Calculated properties

α-aluminium oxide in R-3c, Si_i diffusion, path: the lowest for long-range travel, charge +4 by r2SCAN (remark: depends on the cell's size; a rival form or path lies close; not checked against measurements) -> migration energy E_m at ΔV/V_0 = -1.5% (hydrostatic) 2.950 eV, migration energy E_m at ΔV/V_0 = +1.5% (hydrostatic) 2.666 eV, diffusion barrier at +2% equibiaxial strain in the (001) plane 2.640 eV, activation energy for migration in the most favorable orientation, uniaxially stressed along [100] to -1% strain 2.797 eV, activation energy for migration in the most favorable orientation, uniaxially stressed along [100] to +1% strain 2.737 eV
monoclinic HfO2 in P21/c, Mn migration by the interstitial mechanism, path: the lowest for long-range travel within one plane, charge +3 by r2SCAN (remark: a rival form or path lies close; the supercell may bias an open shell's anisotropy; not checked against measurements) -> migration energy E_m at ΔV/V_0 = -1.5% (hydrostatic) 3.320 eV, migration energy E_m at ΔV/V_0 = +1.5% (hydrostatic) 2.683 eV, diffusion barrier at -2% equibiaxial strain in the (001) plane 3.049 eV, diffusion barrier at +2% equibiaxial strain in the (001) plane 2.966 eV, hopping barrier at ε = -1% under uniaxial stress σ ∥ [100] 3.086 eV, hopping barrier at ε = +1% under uniaxial stress σ ∥ [100] 2.921 eV
β-gallia in C2/m, Be_i diffusion, path: the lowest for long-range travel along one line, charge +2 by r2SCAN (remark: not checked against measurements) -> migration energy E_m at ΔV/V_0 = -1.5% (hydrostatic) 0.903 eV, migration energy E_m at ΔV/V_0 = +1.5% (hydrostatic) 0.843 eV, diffusion barrier at -2% equibiaxial strain in the (001) plane 1.030 eV, diffusion barrier at +2% equibiaxial strain in the (001) plane 0.751 eV, hopping barrier at ε = -1% under uniaxial stress σ ∥ [100] 0.876 eV, hopping barrier at ε = +1% under uniaxial stress σ ∥ [100] 0.874 eV
ruthenium metal (Ru), vacancy-mediated Re diffusion on the Ru sublattice, path: the lowest for long-range travel by PBEsol (remark: a rival form or path lies close; this method missed its lab check) -> migration energy E_m at ΔV/V_0 = -1.5% (hydrostatic) 2.562 eV, migration energy E_m at ΔV/V_0 = +1.5% (hydrostatic) 2.397 eV, diffusion barrier at -2% equibiaxial strain in the (001) plane 2.608 eV, diffusion barrier at +2% equibiaxial strain in the (001) plane 2.280 eV, activation energy for migration in the most favorable orientation, uniaxially stressed along [100] to -1% strain 2.447 eV, activation energy for migration in the most favorable orientation, uniaxially stressed along [100] to +1% strain 2.415 eV